DFT results

InSe2 in Cmcm, no. 63
functional: r2SCAN
R(450 nm): 37 %
R(550 nm): 32 %
R(633 nm): 32 %
R(650 nm): 32 %

Ti5MoC6 in C2/m, no. 12
functional: r2SCAN
R(450 nm): 48 %
R(550 nm): 46 %
R(633 nm): 43 %
R(650 nm): 43 %

BaCu2GaSn in P4/nmm, no. 129
functional: r2SCAN
R(450 nm): 47 %
R(550 nm): 60 %
R(633 nm): 65 %
R(650 nm): 66 %

Ti3FeRu4 in P4/mmm, no. 123
functional: r2SCAN
R(450 nm): 60 %
R(550 nm): 59 %
R(633 nm): 59 %
R(650 nm): 59 %

CuZn2Ga8 in C2/m, no. 12
functional: r2SCAN
R(450 nm): 78 %
R(550 nm): 76 %
R(633 nm): 77 %
R(650 nm): 78 %

Y8CSe3S3 in R-3m
functional: r2SCAN
R(450 nm): 28 %
R(550 nm): 34 %
R(633 nm): 55 %
R(650 nm): 57 %

ScZrTi in P-6m2, no. 187
functional: r2SCAN
R(450 nm): 54 %
R(550 nm): 57 %
R(633 nm): 59 %
R(650 nm): 58 %

CaGeSi in R-3m, no. 166
functional: r2SCAN
R(450 nm): 49 %
R(550 nm): 43 %
R(633 nm): 45 %
R(650 nm): 45 %

YZn3Ga2 in Immm
functional: r2SCAN
R(450 nm): 65 %
R(550 nm): 65 %
R(633 nm): 65 %
R(650 nm): 64 %

NbV6W5 in Immm, no. 71
functional: r2SCAN
R(450 nm): 56 %
R(550 nm): 56 %
R(633 nm): 55 %
R(650 nm): 55 %

Ca5Pd2In in I4/mcm
functional: r2SCAN
R(450 nm): 58 %
R(550 nm): 60 %
R(633 nm): 65 %
R(650 nm): 66 %

Y3Au4Sn4 in Immm
functional: r2SCAN
R(450 nm): 53 %
R(550 nm): 51 %
R(633 nm): 54 %
R(650 nm): 54 %

Y2Pt2Ge in C2/c, no. 15
functional: r2SCAN
R(450 nm): 41 %
R(550 nm): 52 %
R(633 nm): 52 %
R(650 nm): 53 %

V6MnFe in Pm-3, no. 200
functional: r2SCAN
R(450 nm): 55 %
R(550 nm): 65 %
R(633 nm): 67 %
R(650 nm): 67 %

YMg2Pd in Cmcm, no. 63
functional: r2SCAN
R(450 nm): 65 %
R(550 nm): 66 %
R(633 nm): 66 %
R(650 nm): 66 %

Ni3Cu4Ge2 in P-62m
functional: r2SCAN
R(450 nm): 46 %
R(550 nm): 54 %
R(633 nm): 60 %
R(650 nm): 62 %

CaRu2Sb2 in I4/mmm, no. 139
functional: r2SCAN
R(450 nm): 37 %
R(550 nm): 44 %
R(633 nm): 47 %
R(650 nm): 47 %

Pt12CuZn3 in P4/mmm, no. 123
functional: r2SCAN
R(450 nm): 61 %
R(550 nm): 67 %
R(633 nm): 68 %
R(650 nm): 69 %

Sr2Pt6BSb in R-3m, no. 166
functional: r2SCAN
R(450 nm): 51 %
R(550 nm): 59 %
R(633 nm): 61 %
R(650 nm): 62 %

Ag5Au in Amm2, no. 38
functional: r2SCAN
R(450 nm): 74 %
R(550 nm): 90 %
R(633 nm): 92 %
R(650 nm): 92 %

Y2ScSb3 in C2/m, no. 12
functional: r2SCAN+rVV10
R(450 nm): 40 %
R(550 nm): 41 %
R(633 nm): 41 %
R(650 nm): 42 %

Ti2MoPt in P4/mmm, no. 123
functional: r2SCAN
R(450 nm): 58 %
R(550 nm): 62 %
R(633 nm): 68 %
R(650 nm): 68 %

Zr3Al3N in Fd-3m, no. 227
functional: r2SCAN
R(450 nm): 46 %
R(550 nm): 46 %
R(633 nm): 45 %
R(650 nm): 45 %

MgTa3Ru4 in Pmmm, no. 47
functional: r2SCAN
R(450 nm): 56 %
R(550 nm): 52 %
R(633 nm): 53 %
R(650 nm): 52 %